First-principles data

* Pt2Pd2Ni5 (space group C2/m), (001) surface, 11.0 Å film: DFT-HSE06 theoretical electronic band gap 0.00 eV
* Hg3Se2Cl2 (space group I213): DFT-PBEsol cell length a 9.091 Å [lab value: a = 9.06 Å (cubic)]
* CsCNSe (space group Pnma): DFT-r2SCAN V/N 28.3 Å3/atom
* ZrIrCo4 (space group F-43m), neutral missing iridium atom (v_Ir), 24-site supercell, all Δμ = 0 relative to the elemental phases: WC (remark: doubtful: it includes the strain energy of another functional's geometry) E_f 2.85 eV
* Ruddlesden–Popper Ca3Mn2O7 (space group Cmc21), substitutional fluorine on the oxygen site (F_O) (site 3 of 4), 1 out of 28: DFT-PBEsol (remark: not the ground state) substitution energy -0.98 eV
* SnS2 (space group R-3m), Fe substituting for Sn (site 1 of 2), 1 in 12: PET-OMat-S (machine-learned potential) (remark: doubtful: it includes the strain energy of another functional's geometry) substitution energy 0.63 eV
* hafnium dioxide (space group Pca21), substitutional tungsten on the hafnium site (W_Hf), 1 out of 8: DFT-PBEsol net spin magnetization integrated over the cell 2 μ_B, largest atomic spin magnetic moment 1.005 μ_B
* NaAuPbSe2 (space group P-1), neutral selenium self-interstitial (Se_i), supercell size: 30 atoms: B3LYP theoretical largest E_g near the Fermi energy 2.056 eV, theoretical E_LUMO − E_HOMO 2.056 eV
* YB4 (space group P4/mbm), Br substituting for B (site 2 of 3), 6.25% Br: DFT-PBEsol mean density of states in a window of roughly ±0.4 eV centred on E_F 0.219 states/eV per atom
* MnAl6 (space group Cmcm), substitutional lithium on the aluminum site (Li_Al) (site 1 of 3), 1 out of 24: WC mean density of states in a window of roughly ±0.4 eV centred on E_F 0.419 states/eV per atom
* ordered Rb0.5Li0.5Br (space group Immm), neutral missing lithium atom (v_Li), supercell size: 40 atoms: DFT-r2SCAN average nearest-neighbor outward relaxation at the defect site -0.079 Å, largest atomic shift in the host crystal 0.426 Å
* YSc4In3N8 (space group Pm), neutral missing nitrogen atom (v_N) (site 2 of 8), supercell size: 32 atoms: DFT-r2SCAN (remark: doubtful: the moment doesn't fit the electron count, so bands are partly filled on this k-mesh) theoretical largest E_g near the Fermi energy 1.252 eV, theoretical E_LUMO − E_HOMO 0.000 eV